Calculated properties

ordered K0.25Li0.75F (space group Pm-3m)
functional: LDA
remark: doubtful: the cell and its end members may not have kept one structure
alloy formation enthalpy from the Fm-3m parent compounds LiF and KF: 334.2 meV atom⁻¹